Calculated properties

formula; symmetry; functional; result
EuGdMg2 intermetallic; #123; DFT (r2SCAN); "average net Bader charge per Eu atom 0.82 e; average net Bader charge per Gd atom 0.52 e; average net Bader charge per Mg atom -0.67 e"
C14H16Cl2PtS2; #2; DFT (r2SCAN); r2SCAN band gap without spin-orbit coupling 2.78 eV
Zr2Ru4Ga3 intermetallic; #12; DFT (r2SCAN); E_f -0.54 eV/atom
Cs5Au4I (cesium gold iodide); #123; DFT (r2SCAN); "electron DOS effective mass 0.81 m0; effective density of states for electrons at T = 300 K 1.8e+19 cm⁻³; gap to the next-higher conduction band 0.39 eV; hole effective mass 0.40 m0; hole DOS effective mass 0.36 m0; effective DOS Nv (T = 300 K) 5.5e+18 cm⁻³"
Sr2YWO6 (strontium yttrium tungsten oxide); #12; r2SCAN+U; "average net Bader charge per Sr atom 1.62 e; average net Bader charge per Y atom 2.20 e; average net Bader charge per W atom 2.87 e; average net Bader charge per O atom -1.39 e"
C13H15N3O2S; P-1; r2SCAN+rVV10; "shortest H–N bond length 1.02 Å; shortest C–H bond length 1.08 Å; shortest C–N bond length 1.32 Å; minimum C–C interatomic distance 1.39 Å; shortest O–S bond length 1.43 Å"
ordered Cd0.2Zn0.8Te; #156; r2SCAN + SOC; "energy separation of the spin-split valence bands 0.00 meV; energy separation of the spin-split conduction bands 0.00 meV"
Cu2AgAl2 intermetallic; #127; DFT (r2SCAN); "reflectance at 450 nm 74 %; reflectance at 550 nm 73 %; reflectance at 633 nm 74 %; reflectance at 650 nm 73 %"
NiRh2Zn4; I4/mmm; DFT (r2SCAN); volume 14.1 A^3/atom
Mg2CuZn intermetallic; #123; DFT (r2SCAN); mean ε2 over 800–2500 nm (interband only, no Drude term) 41
Ca2Au3Zn4Ga intermetallic; #115; DFT (r2SCAN); bandgap calculated with spin–orbit coupling (SOC) 0.00 eV
CaAg3In3 intermetallic; #59; DFT (r2SCAN); "400–700 nm absorption cross section per volume of a sphere in water in the small-particle limit 16 μm²/μm³; 700–1350 nm absorption cross section per volume of a sphere in water in the small-particle limit 3.4 μm²/μm³"
LaAu2 intermetallic; #191; DFT (r2SCAN); "ħω_p 4.97 eV; root mean square (RMS) electron velocity on the Fermi surface 5.69 ×10⁵ m/s; ρλ 12.3 ×10⁻¹⁶ Ω m²; ωp,min 4.23 eV; ħω_p (max) 5.30 eV; resistivity–mean free path product along the best axis 10.9 ×10⁻¹⁶ Ω m²"
Sr2Ni2As2N; C2/m; DFT (r2SCAN); "reflectance at 450 nm 33 %; reflectance at 550 nm 35 %; reflectance at 633 nm 46 %; reflectance at 650 nm 48 %"
MgHf2Pt3 intermetallic; #74; DFT (r2SCAN); "Vzz at the Mg nucleus -0.15 ×10²¹ V/m²; ηQ(Mg) 0.79; magnitude of the Mg quadrupole coupling constant 0.742 MHz; frequency of the uppermost Mg NQR line 0.203 MHz"
C4H12N2O8P2Zn2; #2; r2SCAN+rVV10; "ratio of bulk modulus to shear modulus 1.74; longitudinal wave velocity 4.87 km/s; S-wave velocity VS 2.78 km/s; vm 3.08 km/s; Debye temp. 448 K; minimum lattice thermal conductivity κ_min 1.4 W/m-K"